Simulation summary

With r²SCAN, we obtain for V_C in the Si core of the 90° basal-plane Shockley partial dislocation in SiC (space group P6$_{3}$mc) (4H polytype, Burgers vector 1/3⟨1-100⟩, line along ⟨11-20⟩, glide plane (0001), core structure: glide set, with the double-period reconstruction, one defect per 12.3 Å of line) (remark: this method missed its lab check in Si) a binding energy to the dislocation (positive if they attract, Fermi level at mid-gap, charge 0 at the core and +2 in the bulk) of 2.57 eV, a binding energy to the dislocation (positive if they attract, charge +2) of 1.47 eV, a binding energy to the dislocation (positive if they attract, charge +1) of 2.07 eV, a binding energy to the dislocation (positive if they attract, charge 0) of 2.63 eV, a binding energy to the dislocation (positive if they attract, charge -1) of 2.97 eV and a binding energy to the dislocation (positive if they attract, charge -2) of 2.99 eV.
Calculations on interstitial H at the basal ⟨a⟩ edge dislocation in Co (space group P63/mmc) (Burgers vector 1/3⟨11-20⟩, line along ⟨1-100⟩, glide plane (0001), one defect per 8.7 Å of line) with RPBE (remark: the same calculation in r2SCAN missed its lab check in other metals) yield a binding energy to the dislocation (positive if they attract) of 0.05 eV.
With RPBE on PBEsol geometries, we obtain for the Ti vacancy at the prismatic ⟨a⟩ edge dislocation in Ti (space group P6$_{3}$/mmc) (Burgers vector b = 1/3⟨11-20⟩, dislocation line ∥ [0001], glide plane (1$\bar{1}$00), defect spacing along the line 9.2 Å) (remark: the same calculation in r2SCAN missed its lab check in other metals) a binding energy to the dislocation (positive if they attract) of 1.69 eV.
Calculations on Pb on Si's site at the 90° Shockley partial in Si (space group Fd-3m) (Burgers vector 1/6⟨112⟩, line along ⟨110⟩, glide plane (111), core structure: glide set, with the double-period reconstruction, one defect per 15.4 Å of line) with HSE06 on r2SCAN geometries (remark: the same calculation in r2SCAN missed its lab check) yield a binding energy to the dislocation (positive if they attract, Fermi level 0.09 eV above the valence band) of 0.62 eV and a binding energy to the dislocation (positive if they attract, Fermi level 0.97 eV above the valence band) of 0.62 eV.
Calculations on tungsten interstitial at a screw dislocation with Burgers vector b = 1/2⟨111⟩ in W (space group Im$\bar{3}$m) (b = 1/2⟨111⟩, line direction ⟨111⟩, defect spacing of 8.2 Å along the line) with r2SCAN on PBEsol geometries (remark: this method missed its lab check; may not be converged with the cell's size) yield a binding energy to the dislocation (positive if they attract) of 3.57 eV.
Calculations on Sb solute substituting for Mo at the edge dislocation with Burgers vector 1/2⟨111⟩ in Mo (space group Im$\bar{3}$m) (b = 1/2⟨111⟩, line direction ⟨112⟩, slip plane (110), defect spacing of 7.7 Å along the line) with RPBE on PBEsol geometries (remark: the same calculation in r2SCAN missed its lab check in other metals) yield a binding energy to the dislocation (positive if they attract) of 1.21 eV.
With RPBE on PBEsol geometries, we obtain for Sb solute substituting for Cu at the edge dislocation with Burgers vector 1/2⟨110⟩ in Cu (space group Fm$\bar{3}$m) (b = 1/2⟨110⟩, line direction ⟨112⟩, slip plane (111), defect spacing of 8.7 Å along the line) (remark: the same calculation in r2SCAN missed its lab check) a binding energy to the dislocation (positive if they attract) of 0.40 eV.
With HSE06 on r2SCAN geometries, we obtain for F interstitial at the a+c mixed threading dislocation core in gallium nitride (GaN) (space group P6$_{3}$mc) (b = 1/3⟨11-23⟩, line direction [0001], slip plane (1$\bar{1}$00), lowest-energy core found, one defect every 10.4 Å along the line) (remark: the same calculation in r2SCAN missed its lab check in Si; the core shifts or is rebuilt, so it depends on the defects' spacing; may not be converged with the cell's size) a binding energy to the dislocation (positive if they attract, Fermi level at mid-gap, charge 0 at the core and -1 in the bulk) of 3.43 eV, a binding energy to the dislocation (positive if they attract, charge +2) of 5.25 eV and a binding energy to the dislocation (positive if they attract, charge -1) of 3.29 eV.
Calculations on O interstitial at the 1/2⟨110⟩ edge dislocation in Al (space group Fm$\bar{3}$m) (b = 1/2⟨110⟩, line direction ⟨112⟩, slip plane (111), defect spacing of 9.8 Å along the line) with GGA-PBEsol (remark: the same calculation in r2SCAN missed its lab check) yield a binding energy to the dislocation (positive if they attract) of 0.17 eV.
Calculations on substitutional V on the Ir site at the 1/2⟨110⟩ 60° dislocation in Ir (space group Fm$\bar{3}$m) (b = 1/2⟨110⟩, line direction ⟨110⟩, slip plane (111), defect spacing of 8.1 Å along the line) with r2SCAN on PBEsol geometries (remark: this method missed its lab check in other metals) yield a binding energy to the dislocation (positive if they attract) of 0.22 eV.
Calculations on C on Ge's site at the 30° Shockley partial in Ge (space group Fd-3m) (Burgers vector 1/6⟨112⟩, line along ⟨110⟩, glide plane (111), core structure: glide set, with its core atoms paired along the line, one defect per 16.1 Å of line) with HSE06 on r2SCAN geometries (remark: the same calculation in r2SCAN missed its lab check in Si; an electronic state is unsure) yield a binding energy to the dislocation (positive if they attract, charge 0) of 0.60 eV.
Calculations on Ga replacing Al at an edge-type threading dislocation with an a-type Burgers vector in aluminum nitride (AlN) (space group P6$_{3}$mc) (Burgers vector 1/3⟨11-20⟩, line along [0001], glide plane (1-100), core structure: 4 ring, one defect per 10.0 Å of line) with r²SCAN (remark: this method missed its lab check in Si; the clean core has a lower form, which was corrected for; the core shifts or is rebuilt, so it depends on the defects' spacing) yield a binding energy to the dislocation (positive if they attract, Fermi level 0.56 eV above the valence band) of 0.41 eV and a binding energy to the dislocation (positive if they attract, Fermi level 3.09 eV above the valence band) of 0.65 eV.
With r²SCAN, we obtain for Zn on Ga's site at the As core of the 30° Shockley partial in GaAs (space group F-43m) (Burgers vector 1/6⟨112⟩, line along ⟨110⟩, glide plane (111), core structure: glide set, with its core atoms paired along the line, one defect per 16.0 Å of line) (remark: this method missed its lab check in Si; includes the potential of a charged line, which depends on the cell) a binding energy to the dislocation (positive if they attract, charge -1) of 0.35 eV.
Calculations on substitutional Ta on the Rh site at the 1/2⟨110⟩ 60° dislocation in Rh (space group Fm$\bar{3}$m) (b = 1/2⟨110⟩, line direction ⟨110⟩, slip plane (111), defect spacing of 8.0 Å along the line) with RPBE on PBEsol geometries (remark: the same calculation in r2SCAN missed its lab check in other metals) yield a binding energy to the dislocation (positive if they attract) of 0.35 eV.
Calculations on Sn on Ta's site at the 1/2⟨111⟩ edge dislocation in Ta (space group Im-3m) (Burgers vector 1/2⟨111⟩, line along ⟨112⟩, glide plane (110), one defect per 8.0 Å of line) with r2SCAN on PBEsol geometries (remark: this method missed its lab check) yield a binding energy to the dislocation (positive if they attract) of 0.10 eV.
With HSE06 on r2SCAN geometries, we obtain for In-site C at the 30° P-core Shockley partial in indium phosphide (InP) (space group F$\bar{4}$3m) (Burgers vector 1/6⟨112⟩, line along ⟨110⟩, glide plane (111), core structure: glide set, with its core atoms paired along the line, one defect per 16.7 Å of line) (remark: the same calculation in r2SCAN missed its lab check in Si) a binding energy to the dislocation (positive if they attract, Fermi level 0.55 eV above the valence band) of 0.79 eV and a binding energy to the dislocation (positive if they attract, Fermi level 1.29 eV above the valence band) of 1.66 eV.